GLLB-SC gives InAl3Sb4 (Amm2) (-1% uniaxial strain along [001]) (remark: doubtful) a conduction-band effective mass of 0.16 m₀.
r2SCAN gives ordered ZnS0.5Se0.5 (P3m1, #156) a conduction-band effective mass of 0.16 m₀.
PBE predicts that a nanosheet of ordered GaSe0.5S0.5 has a conduction-band effective mass of 0.20 m₀.
GFN1-xTB (tight binding) predicts that ordered Ge0.125Si0.875C (R3m, #160) (+1.6% (0001) biaxial strain) has a conduction-band effective mass of 0.58 m₀.
PBEsol gives Ba2ZrTiO6 (Fm-3m, #225) a conduction-band effective mass of 0.59 m₀.
GLLB-SC gives Zn2Cd4SeTe5 (Pmm2, #25) a conduction-band effective mass of 0.09 m₀.
optB88-vdW gives ordered MoSe0.25Te1.75 (Pm, #6) a conduction-band effective mass of 0.88 m₀.
PBE gives YTlO3 (R32, #155) a conduction-band effective mass of 0.27 m₀.
PBEsol predicts that YInN2 (P3m1, #156) has a conduction-band effective mass of 0.11 m₀.
LDA gives KCoO2 (Cmme, #67) (remark: doubtful: the gap is so narrow that the bands may be inverted) a conduction-band effective mass of 2.87 m₀.
AM05 predicts that ZnSiO3 (C2/m, #12) (-1.5% [010] uniaxial strain) has a conduction-band effective mass of 0.34 m₀.
PBE predicts that BaCaTi2O6 (P4/mmm, #123) (+1.6% [110] uniaxial strain) has a conduction-band effective mass of 0.60 m₀.
r2SCAN predicts that BaSrHf2O6 (Imm2) (+1.12% shear strain between [100] and [010]) has a conduction-band effective mass of 0.59 m₀.
r2SCAN gives InGaAl2O6 (Cm, #8) a conduction-band effective mass of 0.32 m₀.
AM05 predicts that Na3BaLuSe4 (P-43m, #215) (+1.5% [001] uniaxial strain) has a conduction-band effective mass of 0.33 m₀.
AM05 gives ordered Sn0.2Si0.8C (I-4, #82) (remark: doubtful) a conduction-band effective mass of 0.31 m₀.
LAK gives ordered Mg0.5Zn0.5Se (Cm, #8) (-0.8% (100) biaxial strain) a conduction-band effective mass of 0.20 m₀.
rev-vdW-DF2 gives AgNO2 (Imm2, #44) (-1.2% [100] uniaxial strain) a conduction-band effective mass of 1.56 m₀.
PW91 predicts that Mg4Al6O12S (I-43m, #217) (lattice fixed to that of Cd4Al6O12S) has a conduction-band effective mass of 0.38 m₀.
PBE gives GeSi2 (Cm, #8) (-0.75% [001] uniaxial strain) (remark: doubtful) a conduction-band effective mass of 0.29 m₀.
LDA gives Zn7GeO8 (Cm) (remark: doubtful: the gap is so narrow that the bands may be inverted) a conduction-band effective mass of 0.16 m₀.
r2SCAN predicts that ordered Ge0.25Si0.75O2 (C2/m, #12) (+2% biaxial strain parallel to (010), zero out-of-plane strain) has a conduction-band effective mass of 0.43 m₀.
PBE predicts that V3O2F4 (Pmn21, #31) (remark: doubtful: the gap is so narrow that the bands may be inverted) has a conduction-band effective mass of 2.91 m₀.
r2SCAN gives β-Li3AsO4 a conduction-band effective mass of 0.62 m₀.